DFT results

Task: estimate the DFT-r2SCAN result for rhombohedral Al2TeS (space group No. 166).
Answer: DOS within ~0.2 eV of E_F 0.450 states/eV per atom and mean magnitude of the group velocity on the Fermi surface 7.397 10⁵ m/s

Task: estimate the DFT-PBEsol result for tetragonal WSi2 (space group No. 139) (-0.5% isotropic strain within the (001) plane).
Answer: DOS within ~0.2 eV of E_F 0.086 states/eV per atom, energy relative to the unstrained structure 1.098 meV/atom and half-trace of the in-plane stress tensor (compression negative) -2.678 GPa

Task: estimate the DFT-PBE result for cubic CaNbO3.
Answer: DOS within ~0.2 eV of E_F 0.248 states/eV per atom, shear modulus (VRH average) 63.67 GPa, isotropic Young's modulus in the Voigt–Reuss–Hill (VRH) scheme 170.7 GPa, C11 354.5 GPa, C12 90.53 GPa and C44 37.22 GPa

Task: estimate the DFT-PBE result for trigonal VMoS2Se2 (space group No. 156).
Answer: DOS within ~0.2 eV of E_F 0.294 states/eV per atom, spin polarisation of the electronic states near the Fermi level -37.75 % and maximum atom-resolved spin moment 0.697 μB

Task: estimate the DFT (LDA) result for orthorhombic NbMoCSi (space group No. 25).
Answer: DOS within ~0.2 eV of E_F 0.463 states/eV per atom and mean magnitude of the group velocity on the Fermi surface 4.025 10⁵ m/s

Q: What does WC give for orthorhombic CoAg2Cu (space group No. 25) (at p = 6 GPa)?
A: The DOS within ~0.2 eV of E_F is 0.905 states/eV per atom, the spin polarisation of the electronic states near the Fermi level is -65.66 % and the maximum atom-resolved spin moment is 1.600 μB.

Task: estimate the PBE+U+D3(BJ) result for tetragonal SnZnO2 (space group No. 123).
Answer: DOS within ~0.2 eV of E_F 0.224 states/eV per atom and mean magnitude of the group velocity on the Fermi surface 6.129 10⁵ m/s

Task: estimate the DFT-PBEsol result for trigonal LaCd2Ge2 (space group No. 164).
Answer: DOS within ~0.2 eV of E_F 0.471 states/eV per atom, free-carrier plasma energy averaged over all directions 4.691 eV, intraband plasma energy for polarisation parallel to the basal plane 4.605 eV, c-axis Drude plasma frequency 4.860 eV, orientationally averaged ρλ figure of merit 15.39 10⁻¹⁶ Ω m² and ab-plane ρ × λ 15.90 10⁻¹⁶ Ω m²

Q: What does DFT-r2SCAN give for AlTaCSi (space group R3m) (on the lattice of HfTaCSi)?
A: The DOS within ~0.2 eV of E_F is 0.314 states/eV per atom and the mean magnitude of the group velocity on the Fermi surface is 6.007 10⁵ m/s.

Task: estimate the WC result for monoclinic Ru2MoNi (space group No. 10).
Answer: DOS within ~0.2 eV of E_F 1.188 states/eV per atom and mean magnitude of the group velocity on the Fermi surface 2.835 10⁵ m/s

Q: What does DFT (LDA) give for orthorhombic Sn2CGe (space group No. 31) (at p = 1 GPa)?
A: The DOS within ~0.2 eV of E_F is 0.069 states/eV per atom.

Q: What does DFT-PBEsol give for rhombohedral Ni2AuAlSb2 (space group No. 160) (-1.2% isotropic strain within the (0001) plane)?
A: The DOS within ~0.2 eV of E_F is 0.395 states/eV per atom, the energy relative to the unstrained structure is 1.985 meV/atom and the half-trace of the in-plane stress tensor (compression negative) is -1.698 GPa.